Simulation summary

Formula & Space group & Functional & Remark & Result \\
\hline
orthorhombic HgSe & Cmc2$_{1}$ & r2SCAN meta-GGA & - & max. Γ phonon freq. (computed cell) 174.4 cm^-1 \\
tetragonal Hg$_{2}$SnGeAs$_{4}$ & I$\bar{4}$ & r2SCAN meta-GGA & - & max. Γ phonon freq. (computed cell) 248.7 cm^-1 \\
orthorhombic Hf$_{2}$Sn & Fmmm & MACE-MPA-0 (machine-learned potential) & - & max. Γ phonon freq. (computed cell) 120.2 cm^-1 \\
monoclinic SnPbGe$_{3}$Si$_{3}$ & Pm & r2SCAN meta-GGA & - & max. Γ phonon freq. (computed cell) 365.4 cm^-1; excess enthalpy over a mechanical mixture of Amm2 Sn$_{2}$Ge$_{3}$Si$_{3}$ and Amm2 Pb$_{2}$Ge$_{3}$Si$_{3}$ 2.135 meV per atom \\
CsHO & Cmc21 & r2SCAN meta-GGA & - & max. Γ phonon freq. (computed cell) 3625 cm^-1 \\
ZrTiCl5F & I4mm & r2SCAN meta-GGA & not the ground state; doubtful: the result may have an error that comes from the set-up or the analysis & max. Γ phonon freq. (computed cell) 406.8 cm^-1 \\
orthorhombic LaS$_{2}$ & Immm & r2SCAN meta-GGA & - & max. Γ phonon freq. (computed cell) 501.2 cm^-1 \\
cubic Cs$_{2}$TiCl$_{6}$ & Fm$\bar{3}$m & r2SCAN meta-GGA & - & max. Γ phonon freq. (computed cell) 323.8 cm^-1 \\
tetragonal Tl$_{2}$TaSI$_{5}$ & I4mm & MACE-MPA-0 (machine-learned potential) & doubtful: it relaxed to a cell whose proportions differ from the given one's by over 8% & max. Γ phonon freq. (computed cell) 498.2 cm^-1 \\
orthorhombic InAl$_{2}$GaP$_{3}$As & Amm2 & GGA-PBEsol & - & max. Γ phonon freq. (computed cell) 427.6 cm^-1; excess enthalpy over a mechanical mixture of Amm2 InGa$_{3}$P$_{3}$As and Amm2 InAl$_{3}$P$_{3}$As -1.307 meV per atom \\
tetragonal CaWO$_{4}$ & - & r2SCAN+D3(BJ) & - & max. Γ phonon freq. (computed cell) 928.5 cm^-1 \\
rhombohedral CaTlSCl & R3m & rVV10 & - & max. Γ phonon freq. (computed cell) 251.2 cm^-1 \\
triclinic SiGe$_{3}$N$_{4}$O$_{2}$ & P1 & r2SCAN meta-GGA & - & max. Γ phonon freq. (computed cell) 1004 cm^-1; excess enthalpy over a mechanical mixture of Cmc21 Si$_{2}$N$_{2}$O and Cmc21 Ge$_{2}$N$_{2}$O 1.733 meV per atom \\
orthorhombic Al$_{3}$GaSi$_{2}$O$_{10}$ & Pnn2 & r2SCAN meta-GGA & - & max. Γ phonon freq. (computed cell) 1094 cm^-1; excess enthalpy over a mechanical mixture of Pnnm Al$_{2}$SiO$_{5}$ and Pnnm Ga$_{2}$SiO$_{5}$ 1.660 meV per atom \\
rock-salt HfN & - & MACE-MPA-0 (machine-learned potential) & - & max. Γ phonon freq. (computed cell) 448.4 cm^-1 \\
orthorhombic Rb$_{2}$V$_{2}$BrCl$_{5}$ & Amm2 & MACE-MPA-0 (machine-learned potential) & not the ground state & max. Γ phonon freq. (computed cell) 255.8 cm^-1; excess enthalpy over a mechanical mixture of P63/mmc RbVBr$_{3}$ and P63/mmc RbVCl$_{3}$ 1.935 meV per atom \\
cubic CoAl & P2$_{1}$3 & PET-OMat-S (machine-learned potential) & - & max. Γ phonon freq. (computed cell) 398.8 cm^-1 \\
trigonal LiAlTe$_{2}$ & P3m1 & GGA-PBEsol & - & max. Γ phonon freq. (computed cell) 364.6 cm^-1 \\
orthorhombic RbKAu$_{2}$SeS & Amm2 & r2SCAN meta-GGA & - & max. Γ phonon freq. (computed cell) 322.1 cm^-1; excess enthalpy over a mechanical mixture of Amm2 RbKAu$_{2}$S$_{2}$ and Amm2 RbKAu$_{2}$Se$_{2}$ 5.501 meV per atom \\
gamma-H4NBr & P4/nmm & rVV10 & - & max. Γ phonon freq. (computed cell) 3139 cm^-1 \\
SrLaNO & R3m & r2SCAN+D3(BJ) & - & max. Γ phonon freq. (computed cell) 475.2 cm^-1 \\
orthorhombic GeSe$_{2}$ & Pbcn & HSE06 hybrid DFT & - & max. Γ phonon freq. (computed cell) 265.9 cm^-1 \\
rhombohedral SrAlGaB$_{2}$O$_{7}$ & R3 & GGA-PBEsol & - & max. Γ phonon freq. (computed cell) 1269 cm^-1 \\
rhombohedral Ba$_{2}$CuO$_{2}$Cl & R$\bar{3}$m & SevenNet-0 (machine-learned potential) & - & max. Γ phonon freq. (computed cell) 623.2 cm^-1 \\